Simulation summary

When an O atom (bonded to 3 In and 1 Ga at 2.04 to 2.17 Å) in amorphous InGaZnO4 (pristine structure from quench run 6) is calculated with HSE06 on r2SCAN geometries (remark: such values missed their lab check; a learned potential made the glass), the NQCC C_Q for ¹⁷O is 2.16 MHz.